TaNb in P21/m was studied in r²SCAN, where its electrical resistivity at 300 K equals 22.9 μΩ cm. When Nb0.5Ta0.5 (alloy, Im-3m) is measured, the resistivity is 16.66 μΩ cm (300 K, drawn wire).

VAl₂ in Cmmm was studied in r²SCAN, where its electrical resistivity at 300 K equals 26.4 μΩ cm.

Nb₂TaMo₄ in R3m was studied in PBEsol, where its electrical resistivity at 300 K equals 5.8 μΩ cm.

Within r²SCAN, CaHf₂Ir₂ in I4/mmm is found to have an electrical resistivity at 300 K of 29.3 μΩ cm.

Within PBEsol, MgIrZn in Amm2 is found to have an electrical resistivity at 300 K of 9.3 μΩ cm.

Within PBEsol, Y₂MgAl in P4/mmm (using the Y₂ZnAl cell parameters) is found to have an electrical resistivity at 300 K of 54.5 μΩ cm.

La₂AuCu in Pm was studied in PBEsol, where its electrical resistivity at 300 K equals 65.8 μΩ cm.

Within r²SCAN, RuAgZn₂ in P4/mmm is found to have an electrical resistivity at 300 K of 6.4 μΩ cm.

Within PBEsol, Zr₃VN₄ in Pmm2 (using the Zr₃TiN₄ cell parameters) is found to have an electrical resistivity at 300 K of 45.8 μΩ cm.

NbZn₂Ag in P4/mmm was studied in PBEsol, where its electrical resistivity at 300 K equals 12.4 μΩ cm.

IrO2 in P42/mnm was studied in r²SCAN, where its electrical resistivity at 300 K equals 8.5 μΩ cm. In the lab, it shows a resistivity of 49 μΩ cm (rutile, 300 K).

TiNbAu in P3̄m1 was studied in r²SCAN, where its electrical resistivity at 300 K equals 76.9 μΩ cm.